Calculated properties

Q: What does r2SCAN+rVV10 give for YLu$_3$Ni$_4$Sb$_4$ (space group P$\bar{4}$3m, No. 215)?
A: The m$_e$* is 0.70 m₀.

Task: estimate the r2SCAN result for SrCuP (space group P-6m2).
Answer: second-order elastic constant C$_{13}$ 30.91 GPa, second-order elastic constant C$_{33}$ 124.4 GPa, second-order elastic constant C$_{44}$ 38.89 GPa, isotropic Poisson ratio (VRH) 0.220, longitudinal sound speed in the polycrystalline material 5.343 km s⁻¹ and polycrystalline shear wave velocity 3.201 km s⁻¹